Simulation summary

unsupported (-111) nanosheet comprising 6 cationic layers of m-ZrO2 (P21/c), bare, doped with 2 Nd for Zr and 1 O vacancy per 44 Å² cell, dopants in the second cation layer / r2SCAN+rVV10 (remark: this method missed its lab check; includes a move of the O vacancy to the surface) / E_seg relative to the middle of the film (negative means favorable): -0.456 eV per Nd